The reaction MoF6 → MoF5* + F* (with one of the surface's OH pulled off it and onto the Mo, so that the unit has no bond to the surface) on amorphous MoO3 with 4.1 OH/nm² (model of the native oxide on Mo) (at a gas pressure of 10 Pa, in a 1.46 nm² simulation cell) was studied in transition-state theory on r²SCAN+rVV10 (remark: this method missed its lab check on sticking probabilities; a product has no bond to the surface, and might desorb; from a constrained structure, not a true saddle; one patch of a glass that a learned potential made; the product can fall back, so it assumes a further step that takes 1 s; with estimated vibrations), where its log10 of the net rate per site in s⁻¹, ignoring competing reactions (150 °C) equals -5.5, its log10 of the net rate per site in s⁻¹, ignoring competing reactions (250 °C) equals -6.8, its log10 of the net rate per site in s⁻¹, ignoring competing reactions (350 °C) equals -7.7 and its log10 of the net rate per site in s⁻¹, ignoring competing reactions (450 °C) equals -8.4.
Within scalar-relativistic MP2, an isolated pair of neutral C and Mn atoms (lowest electronic state found, relative to the separate atoms) (remark: not checked against measurements; far from CCSD(T), as second order isn't enough) is found to have an interaction energy (1 Å apart) of 13.57 eV and an interaction energy (1.1 Å apart) of 5.711 eV.